Calculated properties

gallium arsenide (GaAs) (F4̄3m), interstitial nickel at the 30° Shockley partial with an arsenic core, Burgers vector 1/6⟨112⟩, line along ⟨110⟩, glide plane (111), core structure: glide set, with its core atoms paired along the line, one defect per 16.0 Å of line by HSE06 on r²SCAN geometries (remark: the same calculation in r2SCAN missed its lab check in Si; includes the potential of a charged line, which depends on the cell) → binding energy to the dislocation (positive if they attract, Fermi level at mid-gap, charge -1 at the core and 0 in the bulk) 0.92 eV
silicon carbide (SiC) (P6₃mc), Na_i at the 30° Si-core Shockley partial in the basal plane, 4H polytype, Burgers vector 1/3⟨1-100⟩, line along ⟨11-20⟩, glide plane (0001), core structure: glide set, with its core atoms paired along the line, one defect per 12.3 Å of line by dielectric-dependent r²SCAN hybrid on r²SCAN geometries (remark: the same calculation in r2SCAN missed its lab check in Si) → binding energy to the dislocation (positive if they attract, charge +1) 2.63 eV
GaN (P63mc), B on Ga's site at the threading mixed (a+c) dislocation, Burgers vector 1/3⟨11-23⟩, line along [0001], glide plane (1-100), lowest core structure found, one defect per 10.4 Å of line by HSE06 on r²SCAN geometries (remark: the same calculation in r2SCAN missed its lab check in Si; may not be converged with the cell's size) → binding energy to the dislocation (positive if they attract, charge 0) 2.61 eV
molybdenum (Mo) (Im3̄m), helium interstitial at a 71° mixed dislocation with Burgers vector b = 1/2⟨111⟩, Burgers vector 1/2⟨111⟩, line along ⟨111⟩, glide plane (110), one defect per 8.1 Å of line by RPBE on PBEsol geometries (remark: the same calculation in r2SCAN missed its lab check in other metals) → binding energy to the dislocation (positive if they attract) 2.21 eV
rhodium (Rh) (Fm3̄m), Re_Rh at the 60° 1/2⟨110⟩ dislocation, Burgers vector 1/2⟨110⟩, line along ⟨110⟩, glide plane (111), one defect per 8.0 Å of line by PBEsol (remark: the same calculation in r2SCAN missed its lab check in other metals) → binding energy to the dislocation (positive if they attract) 0.16 eV
silicon (Si) (Fd3̄m), Sb substituting for Si at the 90° Shockley partial, Burgers vector 1/6⟨112⟩, line along ⟨110⟩, glide plane (111), core structure: glide set, with the single-period reconstruction, one defect per 15.4 Å of line by r²SCAN (remark: this method missed its lab check) → binding energy to the dislocation (positive if they attract, charge +1) 0.30 eV
tungsten (W) (Im3̄m), 1/2⟨111⟩ screw dislocation with an C interstitial, Burgers vector 1/2⟨111⟩, line along ⟨111⟩, one defect per 8.2 Å of line by PBEsol (remark: the same calculation in r2SCAN missed its lab check) → binding energy to the dislocation (positive if they attract) 1.72 eV
copper (Cu) (Fm3̄m), interstitial carbon atom at the 1/2⟨110⟩ edge dislocation, Burgers vector 1/2⟨110⟩, line along ⟨112⟩, glide plane (111), one defect per 8.7 Å of line by PBEsol (remark: the same calculation in r2SCAN missed its lab check) → binding energy to the dislocation (positive if they attract) 0.40 eV
iridium (Ir) (Fm3̄m), Sc_Ir at the 60° 1/2⟨110⟩ dislocation, Burgers vector 1/2⟨110⟩, line along ⟨110⟩, glide plane (111), one defect per 8.1 Å of line by r²SCAN on PBEsol geometries (remark: this method missed its lab check in other metals) → binding energy to the dislocation (positive if they attract) 0.94 eV
germanium (Ge) (Fd3̄m), As substituting for Ge at the 90° Shockley partial, Burgers vector 1/6⟨112⟩, line along ⟨110⟩, glide plane (111), core structure: glide set, with the double-period reconstruction, one defect per 16.1 Å of line by HSE06 on r²SCAN geometries (remark: the same calculation in r2SCAN missed its lab check in Si; an electronic state is unsure) → binding energy to the dislocation (positive if they attract, Fermi level 0.04 eV above the valence band) 0.23 eV, binding energy to the dislocation (positive if they attract, Fermi level 0.61 eV above the valence band) 0.33 eV
cobalt (Co) (P6₃/mmc), Co-site Pd at an ⟨a⟩ edge dislocation of the prismatic slip system, Burgers vector 1/3⟨11-20⟩, line along [0001], glide plane (1-100), one defect per 8.2 Å of line by RPBE (remark: the same calculation in r2SCAN missed its lab check in other metals) → binding energy to the dislocation (positive if they attract) 0.82 eV
nickel (Ni) (Fm3̄m), substitutional Cr on the Ni site at the 1/2⟨110⟩ edge dislocation, Burgers vector 1/2⟨110⟩, line along ⟨112⟩, glide plane (111), one defect per 8.7 Å of line by r²SCAN on RPBE geometries (remark: this method missed its lab check; the guest's moment changes sign between sites or methods) → binding energy to the dislocation (positive if they attract) 0.23 eV
ruthenium (Ru) (P6₃/mmc), Ni substituting for Ru at the basal ⟨a⟩ edge dislocation, Burgers vector 1/3⟨11-20⟩, line along ⟨1-100⟩, glide plane (0001), one defect per 9.3 Å of line by PBEsol (remark: the same calculation in r2SCAN missed its lab check in other metals) → binding energy to the dislocation (positive if they attract) 0.86 eV
aluminum (Al) (Fm3̄m), Al monovacancy at a 1/2⟨110⟩ dislocation whose line makes an angle of 60° with its Burgers vector, Burgers vector 1/2⟨110⟩, line along ⟨110⟩, glide plane (111), one defect per 8.5 Å of line by PBEsol (remark: the same calculation in r2SCAN missed its lab check) → binding energy to the dislocation (positive if they attract) 0.22 eV